Calculated properties

Crystal, Symmetry, Method, Remark, net magnetization [μB/atom]
CdIn2GeN4, No. 121, r2SCAN+rVV10, -, 0.00
CsHf2Te6, No. 71, r2SCAN+rVV10, -, 0.00
Co3S8, No. 148, DFT-r2SCAN, -, 0.09
Mn3WO6, R-3, r2SCAN+U, the magnetic order is undecided, 0.50
Y2FeC2, No. 12, DFT-r2SCAN, -, 0.00
ordered HgSe0.25S0.75, No. 31, DFT-r2SCAN, -, 0.00
CsTeF5, No. 62, r2SCAN+rVV10, -, 0.00
ZrPdSb, No. 62, DFT-r2SCAN, -, 0.00
Ba2Ag3In2, Cmcm, DFT-r2SCAN, -, 0.00
GaAlN2, Pmc21, DFT-r2SCAN, -, 0.00
BaNi2Si2, No. 139, DFT-r2SCAN, -, 0.00
Cu2ZnSiTeSe3, No. 1, r2SCANh, -, 0.00
CaCd2ZnSe4, No. 121, r2SCAN+rVV10, -, 0.00
Nd5AlTe4, I4/m, r2SCAN+rVV10, 4f moments left out, 0.00
Ti4GaSn, P-6m2, DFT-PBEsol, -, 0.00
Ca4Zr3O10, No. 61, DFT-HSE06, -, 0.00
BiBr2Cl, No. 12, HSE06+D3, -, 0.00
baddeleyite (ZrO2), -, PBE0, -, 0.00
LaIrIn4, No. 63, r2SCAN+rVV10, -, 0.00
Sr3Ga2N4, No. 52, DFT-HSE06, -, 0.00
CdInPS, No. 160, DFT-r2SCAN, -, 0.00
W5Al, Cmmm, DFT-r2SCAN, -, 0.00
LuZnGaO4, P21/m, DFT-r2SCAN, -, 0.00
orthorhombic BaTiO3, -, r2SCANh, -, 0.00
CuTi2O2(PO4)2, No. 14, r2SCAN+U, the magnetic order is undecided, 0.00
Ba3In, No. 176, revTPSS, -, 0.00
WAs2, C2/m, DFT-r2SCAN, -, 0.00
Ti2SiAsTe2, No. 115, r2SCAN+rVV10, -, 0.00
Ca2GaSn, No. 38, DFT-r2SCAN, -, 0.00
SrCa(CO3)2, No. 26, DFT-r2SCAN, -, 0.00
Zn2NI, No. 62, DFT-r2SCAN, -, 0.00
SbPS4, No. 2, r2SCAN+rVV10, -, 0.00